Formula; Space group; Case; Theory; Result; lab value
LuTiO2S; P4/mmm; -; LAK; near-Fermi-level density of states (DOS, window half-width ≈ 0.2 eV) 0.318 states/eV per atom; -
GeSi3O8; C2; -1.2% uniaxial strain along [010]; PBE+D3(BJ); calculated band gap 4.86 eV; -
cubic AlP; -; +1.2% (110) biaxial strain; PBEsol0; calculated lowest direct bandgap 4.311 eV; unstrained AlP (cubic, F-43m): smallest direct gap 3.6 eV (4.2 K, at Γ point)
MgMnTe2; P-4m2; -; r²SCAN; magnetization M 0.00 μB per atom; -